- HInO₂ [Pmn2₁], (100) surface, 13.3 Å thick: MACE-MPA-0 (machine-learned potential) surface energy 1.15 J m⁻²
- BaCu₂Ga [R3̄m], (112̄0) surface, 8.7 Å thick: r2SCAN+D3(BJ) (remark: doubtful: it includes the strain energy of another functional's geometry) surface energy 1.02 J m⁻²
- chalcopyrite MgSnP₂, (110) surface, 8.4 Å thick: revTPSS (remark: doubtful: it includes the strain energy of another functional's geometry) surface energy 0.69 J m⁻²
- galena (lead monosulfide), (110) surface, 6.4 Å thick: PBE surface energy 0.57 J m⁻²
- β-Y2Si2O7 [C2/m], (110) surface, 10.7 Å film: PET-MAD-S 1.6 (machine-learned potential) surface energy 1.16 J m⁻²
- NaCl-type lutetium monoselenide, (110) surface, 8.0 Å thick: PBE+D3 surface energy 1.09 J m⁻²
- InGa3P4 [P3m1], (11-20) surface, 9.9 Å film: PBE surface energy 0.55 J m⁻²
- Sn₂GeSeTe₂ [P3m1], (112̄0) surface, 6.4 Å thick: TPSS (remark: doubtful: it includes the strain energy of another functional's geometry) surface energy 0.31 J m⁻²
- PtCu₅ [Cmmm], (010) surface, 21.5 Å thick: r²SCAN surface energy 1.78 J m⁻²
- rock-salt rubidium fluoride [Fm3̄m], (001) surface, 17.2 Å thick: PBEsol (remark: doubtful: it includes the strain energy of another functional's geometry) surface energy 0.16 J m⁻²
- Al₂PAs [Pmn2₁], (100) surface, 9.9 Å thick: LDA (remark: doubtful: it includes the strain energy of another functional's geometry) surface energy 0.98 J m⁻²
- Ni₂GeSi [Pmn2₁], (100) surface, 8.4 Å thick: PBEsol surface energy 1.92 J m⁻²
- Pd₂SiGe [Pmc2₁], (010) surface, 12.3 Å thick: PET-OMat-S (machine-learned potential) surface energy 1.28 J m⁻²
- HfTiSi₂ [Pmc2₁], (010) surface, 5.1 Å thick: SevenNet-0 (machine-learned potential) surface energy 2.03 J m⁻²
- cadmium tin diarsenide [R3̄m], (112̄0) surface, 6.0 Å thick: LDA surface energy 0.80 J m⁻²
- TiPtNiAl₃ [Amm2], (010) surface, 7.8 Å thick: r²SCAN (remark: doubtful: it includes the strain energy of another functional's geometry) surface energy 1.81 J m⁻²
- B27 titanium monosilicide, (001) surface, 7.4 Å thick: r²SCAN surface energy 2.58 J m⁻²
- Sc₄AlN₅ [C2/m], (100) surface, 9.1 Å thick: PBE surface energy 3.31 J m⁻²
- LiB₂C₄ [Amm2], (010) surface, 11.8 Å thick: PBEsol surface energy 3.67 J m⁻²
- Th2S3-type dititanium trioxide, (001) surface, 4.1 Å thick: PBEsol (remark: doubtful: it includes the strain energy of another functional's geometry) surface energy 1.90 J m⁻²
- WMoO₄ [Cmmm], (100) surface, 10.5 Å thick: PW91 (remark: doubtful: it includes the strain energy of another functional's geometry) surface energy 1.83 J m⁻²
- HfTiC₂ [P4/mmm], (110) surface, 6.7 Å thick: MACE-MPA-0 (machine-learned potential) surface energy 2.05 J m⁻²
- SrZn₂Ag [P4/mmm], (110) surface, 7.3 Å thick: r²SCAN surface energy 0.43 J m⁻²
- VW₃ [Cmmm], (010) surface, 4.4 Å thick: WC (remark: doubtful: it includes the strain energy of another functional's geometry) surface energy 3.36 J m⁻²
- TaWMo₂Si₈ [Cmm2], (010) surface, 3.9 Å thick: PBEsol surface energy 2.53 J m⁻²
- ZnPb [Pm-3m], (110) surface, 10.4 Å film: r²SCAN (remark: doubtful: it includes the strain energy of another functional's geometry) surface energy 0.34 J m⁻²
- ferroelectric orthorhombic zirconium(IV) oxide, (100) surface, 10.5 Å thick: TPSS (remark: doubtful: it includes the strain energy of another functional's geometry) surface energy 1.29 J m⁻²; vs expt.: ZrO2 (amorphous): mean surface energy = 0.7 J/m² (surface enthalpy, derived from calorimetric data)
- HfTiO4 [C2/m], (100) surface, 10.3 Å film: MACE-MPA-0+D3(BJ) (machine-learned potential) surface energy 1.16 J m⁻²
- Ca₄P₂O [I4/mmm], (100) surface, 11.3 Å thick: r2SCAN+rVV10 surface energy 1.15 J m⁻²
- D022 titanium trialuminide, (100) surface, 9.5 Å thick: LDA (remark: doubtful: it includes the strain energy of another functional's geometry) surface energy 2.16 J m⁻²
- Ta₂NbRu₃ [P4/mmm], (110) surface, 6.4 Å thick: PBEsol surface energy 2.58 J m⁻²
- Ni₂InSb [Pmn2₁], (100) surface, 7.6 Å thick: RPBE surface energy 1.02 J m⁻²